Ti3RhCo4Ir4 in P2/m, No. 10
functional: DFT (LDA)
remark: doubtful: it includes the strain energy of another functional's geometry
mixing enthalpy with respect to P2/m Ti3RhCo8 and P2/m Ti3RhIr8: 12.90 meV/atom